Simulation summary

Compound  Symmetry  Case  Method  Median free path (heat carriers) [nm]  Median speed (heat carriers) [km/s]  Median lifetime (heat carriers) [ps]
MgCaBaSbP  Cmc2_1, no. 36  at 300 K  r²SCAN+rVV10  34  2.1  15